Calculated properties

| formula | space group | case | functional | remark | result |
|---|---|---|---|---|---|
| amorphous 1:3:2 indium-gallium-zinc oxide | - | O atom (bonded to 3 In and 1 Zn; 3.20 Å from the defect) at an O vacancy (charge 0; the missing O was bonded to 1 In and 2 Ga; nearest metals Ga at 1.5 Å, Ga at 1.6 Å, In at 2.7 Å, Zn at 3.3 Å and In at 3.5 Å) | LAK on r2SCAN geometries | such values missed their lab check; a learned potential made the glass | ¹⁷O QCC (C_Q) -2.64 MHz |
| substitutional yttrium on the hafnium site in a monoclinic HfO2(010) capacitor with two Mo(110) electrodes and 5.6 extra oxygen atoms per square nanometer | - | 7-fold O-coordinated site in m-HfO2, 3.0 Å from the electrode's outermost plane at interface 1, 9.4×10¹³ cm⁻² | GGA-PBEsol | one site in one model; includes another atom's leaving its site | Bader electron transfer from the defect to the electrode -0.42; net atomic charge of Y from Bader analysis 2.10 e |
| gas-phase reaction HfCpCl3 + C6H5OH → Hf(OC6H5)Cl3 + CpH | - | second reactant: a molecular model of a phenolic hydroxyl; surface modeled: an oxidised carbon mask, or a resist | ωB97M-V//ωB97X-D3(BJ) | not checked against measurements | enthalpy of the singlet transition state relative to the separated reactants at 298 K 77.4 kJ/mol |
| a-InGaZnO (In:Ga:Zn = 5:1:6) with one O atom replaced by N | - | O position, pre-defect bond distances (Å): 1.99 (Zn), 2.05 (In), 2.12 (Zn), 2.31 (In) | HISS | a learned potential made the glass; not checked against measurements, and a related check on crystals missed; one site in one model | energy change on filling the oxygen vacancy from ½N2 (charge 0 before and -1 after, Fermi level at the conduction band edge, negative if favourable) 0.81 eV; energy change on filling the oxygen vacancy from ½N2 (charge +2 before and -1 after, Fermi level at the conduction band edge, negative if favourable) -0.36 eV |
| amorphous SiO2 with 4.1 OH per nm², carrying the product of O-H* + RuCpEt(CO)2 → O-Ru(C5H5)(CO)2* + C2H6 | - | reaction Ru(C5H5)(CO)2* + H2 → RuH(C5H5)(CO)2* + H* (with that H on an atom that held the fragment, and then RuC7H6O2 leaves to the gas), surface cell area 1.45 nm², p = 10 Pa | transition-state theory on ωB97M-V//r2SCAN+rVV10 | not checked against measurements; an upper limit; one patch of a glass that a learned potential made; the precursor's own reaction is doubtful; the slab has a lower form | log10 of the net rate per site in s⁻¹ at 150 °C, for this reaction in the absence of competing ones -10.0; log10 of the net rate per site in s⁻¹ at 250 °C, for this reaction in the absence of competing ones -7.4; log10 of the net rate per site in s⁻¹ at 350 °C, for this reaction in the absence of competing ones -5.6; log10 of the net rate per site in s⁻¹ at 450 °C, for this reaction in the absence of competing ones -4.3 |
| gas-phase dissociative electron attachment e⁻ + SiH2Me → SiHMe + H⁻ | - | - | PBE0-D3(BJ)//ωB97X-D3(BJ) | not checked against measurements | thermodynamic energy threshold E_thr at 0 K 2.38 eV |
| wurtzite GaN with Mg on 4.17% of the cation sites and Si on 4.17% of the cation sites | - | stress-free, one quasi-random Ga44Mg2Si2N48 cell | LDA | not checked against measurements | squared thickness-mode coupling factor k_t² 1.9 % |
| the gas-phase dissociative ionization e⁻ + MnBr(CO)2 → MnBr(CO) + CO⁺ + 2 e⁻ | - | - | B2GP-PLYP-D3(BJ)//ωB97X-D3(BJ) | not checked against measurements; spin-contaminated | thermodynamic energy threshold E_thr at 0 K 14.74 eV |
| SiMe2(NMe2)2 adsorbed on TiN(111), with a full layer of NH in the places of the next N | - | molecular adsorption, coverage 1.08 nm⁻² | r2SCAN+rVV10 | an idealized termination | Q_Bader(adsorbate), net 0.00 e; work function change upon adsorption -0.10 eV |
| gas-phase ion-pair formation e⁻ + NHSiMe3 → SiMe3⁺ + NH⁻ + e⁻ | - | parent molecule: trimethylsilylaminyl radical | CCSD(T)//ωB97X-D3(BJ) | not checked against measurements | thermodynamic energy threshold E_thr at 0 K 9.84 eV |
| thermal ALD of CuAl2 on Al-terminated θ-CuAl2(001) from Cu(hfac)(vtms), then Al(CH3)3 | - | doses: 10 Pa for 2 s then 100 Pa for 10 s, with 5 s purges, hfac: hexafluoroacetylacetonate, vtms: vinyltrimethylsilane, SiC5H12 | a mean-field microkinetic model on RPBE//rev-vdW-DF2 (worse than guessing on published processes) | this model missed its lab check; the model has no sink for the precursor's carbon, so any that stays limits growth; saturation is unsure, as dense layers rebuild the surface; no growth of CuAl2, with solid C favoured; that may be false, as this functional puts deposition too far uphill; the co-reactant alone keeps depositing its own metal; not yet steady | net growth per cycle of aluminum at a deposition temperature of 300 °C 0.22 atoms/nm²; net growth per cycle of copper at a deposition temperature of 300 °C 0.00 atoms/nm² |
| zinc oxide | - | Pt on the Zn site (Pt_Zn), q = +1, S = 1/2, approximate Cs symmetry | HSE | - | total spin-up minus spin-down population of the O atoms 0.36 electrons; total spin-up minus spin-down population of the Pt atoms 0.60 electrons; total spin-up minus spin-down population of the Zn atoms 0.03 electrons |
| CaSi | Cmcm | - | PBEsol + defect scattering theory | not checked against measurements; this defect holds the excess only above a site fraction of about 7e-10 at 400 °C | ρ_0 per at.% of excess Si, dilute limit, excess accommodated by off-center Si_Ca antisites 48.7 μΩ·cm |
| gas-phase reaction [InMe2(OAc)]2 → 2 InMe2(OAc) | - | - | CCSD(T)//PBE0-D3(BJ) | not checked against measurements | dissociation enthalpy at 298 K 90.3 kJ/mol |
| O atom loss from gaseous SeOF3 to form SeF3 | - | - | B2GP-PLYP-D3(BJ)//ωB97X-D3(BJ) | not checked against measurements | bond dissociation energy (BDE) at 0 K 2.57 eV |
| the reaction 6 AlH3(N(CH3)3)(g) + 4 Ti(CH3)Cl3(g) → TiAl2(s) + 3 TiCl4(g) + 4 AlH2(CH3)(g) + 6 N(CH3)3(g) + 5 H2(g) | - | - | ωB97M(2) with measured sublimation enthalpies and rev-vdW-DF2's formation energy of the solid | the same calculation in ωB97M-V missed its lab check | reaction enthalpy ΔH at T = 298 K 2.61 eV |
| a-InGaZnO4 (cooling rate 3 K/ps) | - | O atom (bonded to 3 In and 1 Ga at 2.02 to 2.29 Å), defect-free quenched configuration #8 | HSE06 on r2SCAN geometries | such values missed their lab check; a learned potential made the glass | ¹⁷O QCC (C_Q) 3.33 MHz |
| substrate-free 1L 2H-WSe2 with one Cl adatom | - | - | rev-vdW-DF2 | its spin or shape changed in this method; not checked against measurements | neutral defect formation energy referenced to Cl2 gas 0.27 eV |
| adsorbed layer of CN on Si-terminated NiSi2(111) | - | surface cell area 1.15 nm² | optB88-vdW//rev-vdW-DF2 | not checked against measurements; the surface itself rearranges; at best metastable in rev-vdW-DF2; lies above a mixture of thinner and denser layers in rev-vdW-DF2; may be far too high, as forms that rebuild the surface were set aside | average formation energy per adsorbate at a coverage of 13.0 nm⁻², relative to gas-phase CH4, NH3 and H2 2.87 eV; average formation energy per adsorbate at a coverage of 13.9 nm⁻², relative to gas-phase CH4, NH3 and H2 2.86 eV |
| B33 HfNi | - | DFT-r2SCAN optimised structure, a_0 < c_0 < b_0 | HSE06 + Boltzmann transport with a constant relaxation time | the same calculation in r2SCAN missed its lab check on Hall coefficients for a constant mean free path; a component's sign depends on the scattering that is assumed | ordinary R_H (B ∥ a, B → 0, 295 K) -5.94 ×10⁻¹⁰ m³/C; ordinary Hall coefficient R_0 at 295 K in a weak field parallel to b (negative for electron-like carriers) -0.960 ×10⁻¹⁰ m³/C; normal Hall coefficient at 295 K in a weak magnetic field parallel to c (negative for n-type conduction) -3.67 ×10⁻¹⁰ m³/C; 295 K ordinary Hall coeff. (low field, avg. over directions, − for electrons, + for holes) -3.52 ×10⁻¹⁰ m³/C |
| nickel monoaluminide | Pm-3m | self-supporting film (orientation (110), thickness 0.61 nm), thickness: 3 atomic layers, top-side adsorbate: ordered O at 8.6 atoms/nm², temperature: 300 K, transport direction: [001] | PBEsol on rescaled r2SCAN geometries | not checked against measurements | ballistic conductance per unit width at E − E_F = -0.2 eV 6.65 G₀/nm; ballistic conductance per unit width at E − E_F = -0.1 eV 6.74 G₀/nm; ballistic conductance per unit width at E − E_F = +0.1 eV 5.36 G₀/nm; ballistic conductance per unit width at E − E_F = +0.2 eV 4.59 G₀/nm |
| gas-phase reaction Mn(MeCp)2 → Mn(MeCp) + MeCp | - | - | r2SCAN-D4//PBE0-D3(BJ) | not checked against measurements; a ground state's spin is unsure | bond strength as the dissociation enthalpy at T = 298 K 290.3 kJ/mol |
| a CuInP2S6-type monolayer of CuInP2S6 | - | at -4% biaxial strain, relaxed from a polar start, dipole pointing up | LDA | not checked against measurements | valence band maximum with respect to the top-surface vacuum level -5.586 eV; conduction band minimum relative to the top vacuum level -3.814 eV |
| amorphous In-Ga-Zn oxide (In:Ga:Zn = 1:1:4) | - | Zn atom (bonded to 4 O; 3.13 Å from the defect) at interstitial H (charge -1; as a hydroxyl; nearest metals In at 2.5 Å, Zn at 2.7 Å, Zn at 2.7 Å, Zn at 2.7 Å and Zn at 2.7 Å) | r²SCAN | such values missed their lab check; a learned potential made the glass; metals trap two of the electrons, and in HSE06 such forms are almost never as stable as charge +1; includes a lasting rearrangement of the glass | ⁶⁷Zn quadrupole coupling constant (C_Q) 35.2 MHz; EFG asymmetry parameter η 0.21 |